## clean (0001) surface of ruthenium, NH3 adsorbed on a full inhibitor layer of aniline (bound by aniline → C6H6N* + ½ H2; 1.9 per nm²), surface cell area 1.57 nm²
transition-state theory on optB88-vdW//r2SCAN+rVV10 results
remark: r2SCAN+rVV10 missed its lab check on layers' densities and losses
Arrhenius E_des for intact molecular desorption at 250 °C: 0.73 eV
log10 of the molecular desorption rate constant in s⁻¹ at 150 °C: 8.3
log10 of the molecular desorption rate constant in s⁻¹ at 250 °C: 9.9
log10 of the molecular desorption rate constant in s⁻¹ at 350 °C: 11.1
log10 of the molecular desorption rate constant in s⁻¹ at 450 °C: 11.8

## amorphous Si3N4 with surface densities of 4.3 NH2 and 4.3 NH per nm², Mo(CO)6 adsorbed on a full inhibitor layer of pivalic acid (bound by tBuCOOH + NH2* → C5H9O2* + NH3; 3.4 per nm²), less one molecule per cell,, surface cell area 1.16 nm²
transition-state theory on rev-vdW-DF2//r2SCAN+rVV10 results
remark: not checked against measurements; one patch of a glass that a learned potential made; the slab has a lower form; with estimated vibrations
Arrhenius E_des for intact molecular desorption at 250 °C: 0.40 eV
log10 of the molecular desorption rate constant in s⁻¹ at 150 °C: 11.6
log10 of the molecular desorption rate constant in s⁻¹ at 250 °C: 12.6

## clean (110) surface of tungsten, MoOCl4 adsorbed on a full inhibitor layer of aniline (bound by aniline → C6H6N* + ½ H2; 2.0 per nm²), surface cell area 1.48 nm²
transition-state theory on rev-vdW-DF2//r2SCAN+rVV10 results
remark: not checked against measurements; with estimated vibrations
Arrhenius E_des for intact molecular desorption at 400 °C: 4.92 eV
log10 of the molecular desorption rate constant in s⁻¹ at 250 °C: -29.5
log10 of the molecular desorption rate constant in s⁻¹ at 400 °C: -18.9
log10 of the molecular desorption rate constant in s⁻¹ at 550 °C: -12.2

## bare cubic TaN(100), distorted, MoO2Cl2 adsorbed, surface cell area 1.54 nm²
transition-state theory on optB88-vdW//r2SCAN+rVV10 results
remark: not checked against measurements; its electronic state is in doubt; the ideal slab's distortion is peculiar to this cell
Arrhenius E_des for intact molecular desorption at 250 °C: 5.88 eV
log10 of the molecular desorption rate constant in s⁻¹ at 150 °C: -50.5
log10 of the molecular desorption rate constant in s⁻¹ at 250 °C: -37.1
log10 of the molecular desorption rate constant in s⁻¹ at 350 °C: -28.0
log10 of the molecular desorption rate constant in s⁻¹ at 450 °C: -21.5

## hydroxylated m-ZrO2(-111) with 4.5 × 10¹⁴ bridging OH/cm², butanal adsorbed, surface cell area 1.33 nm²
transition-state theory on rev-vdW-DF2//r2SCAN+rVV10 results
remark: not checked against measurements; includes a rearrangement of the surface
Arrhenius E_des for intact molecular desorption at 250 °C: 0.94 eV
log10 of the molecular desorption rate constant in s⁻¹ at 150 °C: 6.8
log10 of the molecular desorption rate constant in s⁻¹ at 250 °C: 8.9
log10 of the molecular desorption rate constant in s⁻¹ at 350 °C: 10.4
log10 of the molecular desorption rate constant in s⁻¹ at 450 °C: 11.4

## amorphous Al2O3 with 7.2 OH/nm², MoO2Cl2 adsorbed on a full inhibitor layer of ethanol (bound by EtOH + OH* → C2H5O* + H2O; 5.4 per nm²), less one molecule per cell,, surface cell area 1.11 nm²
transition-state theory on r2SCAN+rVV10 results
remark: not checked against measurements; one patch of a glass that a learned potential made; the slab has a lower form; with estimated vibrations
Arrhenius E_des for intact molecular desorption at 400 °C: 0.94 eV
log10 A (s⁻¹), molecular desorption, 400 °C: 18.4
log10 of the molecular desorption rate constant in s⁻¹ at 250 °C: 9.3
log10 of the molecular desorption rate constant in s⁻¹ at 400 °C: 11.3
log10 of the molecular desorption rate constant in s⁻¹ at 550 °C: 12.6

## a-HfO2 (F coverage: 6.7 nm⁻²), aniline adsorbed, surface cell area 1.19 nm²
transition-state theory on HSE06-D3(BJ)//r2SCAN+rVV10 results
remark: not checked against measurements; includes a rearrangement of the surface; one patch of a glass that a learned potential made; the slab has a lower form
Arrhenius E_des for intact molecular desorption at 250 °C: 1.49 eV
log10 of the molecular desorption rate constant in s⁻¹ at 150 °C: -0.3
log10 of the molecular desorption rate constant in s⁻¹ at 250 °C: 3.1
log10 of the molecular desorption rate constant in s⁻¹ at 350 °C: 5.4
log10 of the molecular desorption rate constant in s⁻¹ at 450 °C: 7.1

## bare Mo(110), bis(cyclopentadienyl)dihydridomolybdenum adsorbed on a full inhibitor layer of aniline (bound by aniline → C6H6N* + ½ H2; 2.6 per nm²), less one molecule per cell,, 1.54 nm² cell
transition-state theory on r2SCAN+rVV10 results
remark: not checked against measurements; with estimated vibrations
Arrhenius E_des for intact molecular desorption at 250 °C: 2.39 eV
log10 A (s⁻¹), molecular desorption, 250 °C: 18.5
log10 of the molecular desorption rate constant in s⁻¹ at 150 °C: -9.9
log10 of the molecular desorption rate constant in s⁻¹ at 250 °C: -4.5
log10 of the molecular desorption rate constant in s⁻¹ at 350 °C: -0.8

## amorphous TiO2 with 4.1 OH/nm², bis(ethylcyclopentadienyl)ruthenium adsorbed on a full inhibitor layer of ethanol (bound by EtOH + OH* → C2H5O* + H2O; 4.1 per nm²), surface cell area 1.46 nm²
transition-state theory on optB88-vdW//r2SCAN+rVV10 results
remark: not checked against measurements; one patch of a glass that a learned potential made; with estimated vibrations
Arrhenius E_des for intact molecular desorption at 250 °C: 0.88 eV
log10 of the molecular desorption rate constant in s⁻¹ at 150 °C: 7.7
log10 of the molecular desorption rate constant in s⁻¹ at 250 °C: 9.7
log10 of the molecular desorption rate constant in s⁻¹ at 350 °C: 11.1

## amorphous SiO2 with 4.1 OH/nm², bis(tert-butylimido)bis(dimethylamido)molybdenum adsorbed on a full inhibitor layer of trimethoxy(propyl)silane (bound by Si(nPr)(OMe)3 + H* → SiC5H13O2* + CH4O; 2.8 per nm²), less one molecule per cell,, surface cell area 1.45 nm²
transition-state theory on HSE06-D3(BJ)//r2SCAN+rVV10 results
remark: not checked against measurements; one patch of a glass that a learned potential made; the slab has a lower form; with estimated vibrations
Arrhenius E_des for intact molecular desorption at 250 °C: 0.89 eV
log10 of the molecular desorption rate constant in s⁻¹ at 150 °C: 9.1
log10 of the molecular desorption rate constant in s⁻¹ at 250 °C: 11.2
log10 of the molecular desorption rate constant in s⁻¹ at 350 °C: 12.5

## amorphous Ta2O5 with 4.7 OH/nm², bis(ethylcyclopentadienyl)ruthenium adsorbed on a full inhibitor layer of acetic acid (bound by AcOH + OH* → C2H3O2* + H2O; 3.9 per nm²), surface cell area 1.27 nm²
transition-state theory on HSE06-D3(BJ)//r2SCAN+rVV10 results
remark: not checked against measurements; one patch of a glass that a learned potential made; the slab has a lower form; with estimated vibrations
Arrhenius E_des for intact molecular desorption at 250 °C: 0.80 eV
log10 of the molecular desorption rate constant in s⁻¹ at 150 °C: 8.7
log10 of the molecular desorption rate constant in s⁻¹ at 250 °C: 10.6
log10 of the molecular desorption rate constant in s⁻¹ at 350 °C: 11.8

## bare TiN(100), CF3C2H4SH adsorbed, 1.16 nm² cell
transition-state theory on optB88-vdW//r2SCAN+rVV10 results
remark: not checked against measurements
Arrhenius E_des for intact molecular desorption at 250 °C: 0.87 eV
log10 of the molecular desorption rate constant in s⁻¹ at 150 °C: 7.4
log10 of the molecular desorption rate constant in s⁻¹ at 250 °C: 9.4
log10 of the molecular desorption rate constant in s⁻¹ at 350 °C: 10.7
log10 of the molecular desorption rate constant in s⁻¹ at 450 °C: 11.7

## bare Co(0001), trimethylaluminium adsorbed, 0.84 nm² cell
transition-state theory on r2SCAN+rVV10 results
remark: a lower, reacted state exists; the adsorbed molecule has a nearly broken bond
Arrhenius E_des for intact molecular desorption at 250 °C: 1.51 eV
log10 A (s⁻¹), molecular desorption, 250 °C: 17.9
log10 of the molecular desorption rate constant in s⁻¹ at 150 °C: -0.1
log10 of the molecular desorption rate constant in s⁻¹ at 250 °C: 3.3
log10 of the molecular desorption rate constant in s⁻¹ at 350 °C: 5.6
log10 of the molecular desorption rate constant in s⁻¹ at 450 °C: 7.3

## clean (111) surface of copper, (dimethylamino)dimethyl(3,3,3-trifluoropropyl)silane adsorbed, surface cell area 0.88 nm²
transition-state theory on optB88-vdW//r2SCAN+rVV10 results
remark: not checked against measurements; crowded by its periodic images
Arrhenius E_des for intact molecular desorption at 250 °C: 0.95 eV
log10 of the molecular desorption rate constant in s⁻¹ at 150 °C: 7.9
log10 of the molecular desorption rate constant in s⁻¹ at 250 °C: 10.1
log10 of the molecular desorption rate constant in s⁻¹ at 350 °C: 11.6
log10 of the molecular desorption rate constant in s⁻¹ at 450 °C: 12.6